Calculated properties

- atomic Cl adsorbed on bare amorphous Al2O3, coverage 0.90 per nm²: r2SCAN+rVV10 (remark: one small patch, and a learned potential made the glass) adsorbate net charge from Bader analysis -0.64 e, E_vac(after adsorption) − E_vac(before adsorption) 0.25 eV, modulus of the adsorbate's Hirshfeld-projected spin magnetic moment 0.26 Bohr magnetons
- NH3/chlorinated m-HfO2(-111) with 2.3 terminal + 6.9 bridging Cl nm⁻², adsorbed as the whole molecule, 0.76 per square nanometre: HSE06-D3//r2SCAN+rVV10 (remark: not checked against measurements) adsorption energy (negative if bound) -0.67 eV
- C2H6 adsorbed on the Mo(110) surface: RPBE//rev-vdW-DF2 (remark: the same calculation in rev-vdW-DF2 missed its lab check) adsorption energy E_ads (negative = bound) 0.21 eV, ΔE_form (ref. CH4(g) and H2(g)) 1.04 eV
- the reaction Ti(N(CH3)2)4* → Ti(CH3NCH2)(N(CH3)2)3* + H* on Si-terminated TiSi(210) (axes b < c < a): optB88-vdW//rev-vdW-DF2 (remark: the same calculation in rev-vdW-DF2 missed its lab check) forward activation barrier from the adsorbed reactant 0.75 eV, ETS relative to the gas-phase reactant -1.30 eV
- (001)-oriented polar orthorhombic Hf0.5Zr0.5O2 (space group Pca2_1) between short-circuited (110)-oriented molybdenum electrodes, 8 cation planes thick, ordered alloy, bcc Mo strained to fit the film, abrupt single-domain model, polarization counted from cubic fluorite, with Al in place of all the outermost cations and 1/2 O removed for each outermost cation at its top interface, at the top electrode: LDA on r2SCAN+rVV10 geometries (remark: the same calculation in r2SCAN+rVV10 missed its lab check; includes any change in the interface's bonding) ΔφBn on switching P from pointing toward the electrode to pointing away from it 1.61 eV
- single copper adatom on copper (111) with tin on a quarter of the top-layer lattice sites: r2SCAN+rVV10 (remark: not checked against measurements; the added element's arrangement is assumed) Ed (hopping, easiest direction) 0.407 eV, barrier for replacement of a surface-layer atom by the adatom (exchange process) 0.983 eV
- gas-phase dissociative ionization e⁻ + SnHMe → SnH⁺ + CH3 + 2 e⁻: B2GP-PLYP-D3(BJ)//ωB97X-D3(BJ) (remark: not checked against measurements) 0 K thermochemical threshold energy 9.53 eV
- the gas-phase ion-pair formation e⁻ + SbMe2(NCO) → SbMe2⁺ + NCO⁻ + e⁻: r2SCAN-D4//ωB97X-D3(BJ) (remark: not checked against measurements) 0 K thermochemical threshold energy 7.66 eV
- Ru(0001), with a quarter layer of O in hcp hollows (2×2), C atom (bonded to 3 C and Ru; one of 3 alike) of intact adsorbed (2,4-dimethylpentadienyl)(ethylcyclopentadienyl)ruthenium, coverage 0.99 per nm²: RPBE ΔSCF on r2SCAN+rVV10 geometries (remark: not checked against measurements) core-level C 1s binding-energy shift (relative to C bonded to 3 C and Ru in gaseous Ru(EtCp)(dmpd), 1.42, 1.43, 1.50 and 2.23 Å from its heavy neighbours, after adding the adsorbate-free surface's work function) 0.24 eV
- silicon, interstitial niobium atom (Nb_i), charge +2, spin 3/2, about Td symmetry, nucleus: Si with 4 Si at 2.36 Å, 9.73 Å from the atom with the most spin, mean of 12 alike: PBEsol on HSE06 geometries (remark: sensitive to the k-mesh) net unpaired spin inside the atomic Voronoi polyhedron 0.007 electrons
- decomposition of adsorbed CH2CC(C)CHCHC to adsorbed CH2CCCHCHC and adsorbed atomic carbon on Ni/Si-terminated NiSi(111): harmonic transition-state theory on r2SCAN+rVV10//rev-vdW-DF2 (remark: the same calculation in rev-vdW-DF2 missed its lab check on barriers) log10 of the rate constant of the forward reaction in s⁻¹ at 200 °C -3.2, log10 of the rate constant of the forward reaction in s⁻¹ at 300 °C -0.4, log10 of the rate constant of the forward reaction in s⁻¹ at 400 °C 1.5
- am-InGaZnO4, Zn atom (bonded to 4 O; 3.43 Å from the defect) at interstitial H (charge -1; as a hydroxyl; nearest metals Ga at 2.3 Å, Ga at 2.5 Å, Zn at 2.8 Å, In at 2.9 Å and In at 3.0 Å): LAK on r2SCAN geometries (remark: such values missed their lab check; a learned potential made the glass; it may ionize in a larger cell; metals trap two of the electrons, and in HSE06 such forms are almost never as stable as charge +1; includes a lasting rearrangement of the glass) electric quadrupole interaction constant C_Q(⁶⁷Zn) 24.0 MHz